## ZrPtZn [P-62m]
HSEsol results
remark: without LO-TO splitting
highest Γ-point phonon frequency: 224 cm^-1